Simulation summary

C14H24Si2 (space group C2/m, no. 12), at 1 GPa by HSE06+D3 => maximum first-shell C–neighbour separation r_max 1.217 Å, dilatation ΔV/V -7.649 %
C6H4ClNO2 (space group P-1), at 4.5 GPa by HSE06+D3 => maximum first-shell C–neighbour separation r_max 1.463 Å, dilatation ΔV/V -17.70 %
Sn4SiCGe4 (space group P1) by r2SCAN => maximum first-shell C–neighbour separation r_max 1.899 Å
C9H6AuClN3PS3 (space group P-1, no. 2), at 2 GPa by HSE06+D3 => maximum first-shell C–neighbour separation r_max 1.311 Å, dilatation ΔV/V -12.56 %
C16H15 (space group P-1, no. 2), at 2 GPa by r2SCAN+D3(BJ) => maximum first-shell C–neighbour separation r_max 1.496 Å, dilatation ΔV/V -11.20 %
C4H4Cl2HgN2O (space group P21/c, no. 14), at 4.5 GPa by HSE06+D3 => maximum first-shell C–neighbour separation r_max 1.360 Å, dilatation ΔV/V -17.90 %
orthorhombic AgCNS, +2% uniaxial strain along [001] by r2SCAN => maximum first-shell C–neighbour separation r_max 1.172 Å, strain averaged over the two transverse directions -0.541 %
CBr2Se4 (space group Pna21, no. 33), +0.75% uniaxial strain along [010] by HSE06+D3 => maximum first-shell C–neighbour separation r_max 1.849 Å, strain averaged over the two transverse directions -0.236 %
C16H10ZnN4O2 (space group P-1), at 1 GPa by r2SCAN+D3(BJ) => maximum first-shell C–neighbour separation r_max 1.436 Å, dilatation ΔV/V -5.333 %
C18H10Cl2O2S2 (space group P-1), at 1.5 GPa by r2SCAN+D3(BJ) => maximum first-shell C–neighbour separation r_max 1.487 Å, dilatation ΔV/V -8.184 %
C18H14O2Se2 (space group P-1, no. 2), -1.5% biaxial strain in the (010) plane by r2SCAN+D3(BJ) => maximum first-shell C–neighbour separation r_max 1.417 Å, strain perpendicular to the (010) plane 0.700 %
C10H6F6N2O2 (space group P-1, no. 2), at 2 GPa by r2SCAN+D3(BJ) => maximum first-shell C–neighbour separation r_max 1.406 Å, dilatation ΔV/V -9.545 %